Simulation summary

Pr-Au-Sn compound PrAuSn (space group P6$_{3}$/mmc, No. 194); PBE; magnetic moment: 0.7 μB/atom
W$_{2}$N (ditungsten nitride) (space group P-31m, No. 162), +2% (0001) biaxial strain; PBE; density of states within about 0.2 eV of the Fermi level: 0.456 states/eV per atom; energy relative to the unstrained cell: 9.202 meV/atom; mean in-plane stress, positive in tension: 6.540 GPa
pre-perovskite PbTiO3 (space group I4/m); PBEsol; electron effective mass: 1.09 m_e
Na$_{2}$Nb$_{2}$O$_{3}$Se$_{3}$ (space group R3, No. 146); PBE; volume: 19 Å³/atom
iron nickel boride FeNi$_{3}$B$_{2}$ (space group Fmm2, No. 42), uniaxially strained by +3% along [010]; AM05 (remark: not the ground state); magnetic moment: 0.4 μB/atom
Ga6InAs3Sb4 (space group R3m); PBE+D3(BJ); formation energy: -0.1 eV/atom
Sb$_{2}$O$_{3}$ (antimony(III) oxide) (space group Fdd2, No. 43), at the lattice parameters of Au$_{2}$O$_{3}$; PBE+D4; electron effective mass: 0.27 m_e
rubidium iron cobalt fluoride Rb$_{3}$FeCo$_{2}$F$_{9}$ (space group P6$_{3}$/mmc, No. 194); PBE+U; lattice constant a: 6.062 Å; lattice constant c: 14.65 Å
K2NaGaP2 (space group Ibam), -3% uniaxial strain along [010]; revPBE (remark: doubtful); hole mass (harmonic mean over directions): 2.200 m_e
zirconium aluminum nitride Zr$_{2}$AlN (space group P6$_{3}$/mmc, No. 194); PET-MAD-S 1.6 (machine-learned potential); volume: 16 Å³/atom
zinc-blende AlP (space group F-43m), +2.25% biaxial strain in the (001) plane, other dimensions held; PBE (remark: without LO-TO splitting); highest zone-center phonon: 406 cm-1 [lab value: unstrained AlP (F-43m): zone-centre TO phonon 13.2 THz]
zirconium titanium nitride Zr$_{3}$Ti$_{2}$N$_{5}$ (space group C2/m, No. 12), -4.5% biaxial (100) strain at constant perpendicular cell length; rev-vdW-DF2; calculated band gap: 0.0 eV